Computed values

An In atom (bonded to 5 O; 3.93 Å from the defect) at an O vacancy (charge 0; the missing O was bonded to 4 In; nearest metals In at 1.8 Å, In at 2.0 Å, In at 2.6 Å, In at 3.0 Å and In at 3.7 Å) in amorphous-phase In2O3 was studied in DFT (r2SCAN) (remark: such values missed their lab check, which had only other elements; a learned potential made the glass; it may ionize in a larger cell), where its ¹¹⁵In nuclear quadrupole coupling constant (C_Q) equals -248 MHz and its asymmetry parameter of the nuclear quadrupole interaction equals 0.83.
Within LAK on r2SCAN geometries, an In atom (bonded to 6 O at 2.09 to 2.63 Å) in non-crystalline In–Ga–Zn oxide with [In]:[Ga]:[Zn] = 2:1:2 (defect-free, quenched sample 2) (remark: such values missed their lab check, which had only other elements; a learned potential made the glass) is found to have a ¹¹⁵In nuclear quadrupole coupling constant (C_Q) of -269 MHz.
An In atom (bonded to 6 O; 3.58 Å from the defect) at an O vacancy holding one H (charge +1; as H on metal; the missing O was bonded to 1 In and 3 Zn; nearest metals In at 1.9 Å, Zn at 2.0 Å, Zn at 2.0 Å, Zn at 2.3 Å and Zn at 3.4 Å) in amorphous oxide of In and Zn in the atomic ratio 1:3 was studied in LAK on r2SCAN geometries (remark: such values missed their lab check, which had only other elements; a learned potential made the glass; includes a lasting rearrangement of the glass), where its ¹¹⁵In nuclear quadrupole coupling constant (C_Q) equals 199 MHz.
Within LAK on r2SCAN geometries, an In atom (bonded to 6 O at 2.05 to 2.48 Å) in non-crystalline In–Ga–Zn oxide with [In]:[Ga]:[Zn] = 3:1:2 (defect-free, quenched sample 5) (remark: such values missed their lab check, which had only other elements; a learned potential made the glass) is found to have a ¹¹⁵In nuclear quadrupole coupling constant (C_Q) of -281 MHz.